MnSrO2 in #59 was studied in r²SCAN, where its bulk modulus B0 equals 107 GPa.
In3As5F12 in #9 was studied in r2SCAN+rVV10, where its bulk modulus B0 equals 55 GPa.
Th2MnN4 in #139 was studied in GGA-PBEsol, where its bulk modulus B0 equals 232 GPa.
Ni4RhIn in P3m1 was studied in r²SCAN, where its bulk modulus B0 equals 175 GPa.
Within r²SCAN, CrTiHfC in #99 is found to have a bulk modulus B0 of 155 GPa.
Within r²SCAN, Hf2Mn3SiH3 in R3m is found to have a bulk modulus B0 of 142 GPa.
ZnMgS2 in #122 was studied in r2SCAN+rVV10, where its bulk modulus B0 equals 70 GPa.
Ni9Fe11Si12 in #38 was studied in r²SCAN, where its bulk modulus B0 equals 192 GPa.
Within r²SCAN, ScFe3Co2 in P6/mmm is found to have a bulk modulus B0 of 146 GPa.
Within r²SCAN, V2O in #12 is found to have a bulk modulus B0 of 171 GPa.
Within r²SCAN, Fe2P-type Pt2Ge is found to have a bulk modulus B0 of 191 GPa.
Rh4GeTe3 in #63 was studied in r²SCAN, where its bulk modulus B0 equals 136 GPa.
OsTiScO6 in #149 was studied in r2SCAN+U, where its bulk modulus B0 equals 188 GPa.
Within r2SCAN+rVV10, Sn2BaSb2 in #166 is found to have a bulk modulus B0 of 39 GPa.
Mn5TcCr4H10 in #83 was studied in r²SCAN, where its bulk modulus B0 equals 107 GPa.
Ge2VN4 in #194 was studied in r²SCAN, where its bulk modulus B0 equals 96 GPa.
CdRuLu2 in #221 was studied in r²SCAN, where its bulk modulus B0 equals 96 GPa.
CuMnSiO4 in F222 was studied in r2SCAN+U, where its bulk modulus B0 equals 128 GPa.
Within r²SCAN, Ni2Fe3Th in #191 is found to have a bulk modulus B0 of 144 GPa.
Ti4IrN3 in P63/mmc was studied in r²SCAN, where its bulk modulus B0 equals 268 GPa.
MoKO2 in #166 was studied in r2SCAN+U, where its bulk modulus B0 equals 108 GPa.
Within GGA-PBEsol, MoCsO3F in #113 is found to have a bulk modulus B0 of 43 GPa.
TiMnNd2O6 in #14 was studied in r²SCAN, where its bulk modulus B0 equals 169 GPa.
Within r²SCAN, VSrO3 in #164 is found to have a bulk modulus B0 of 164 GPa.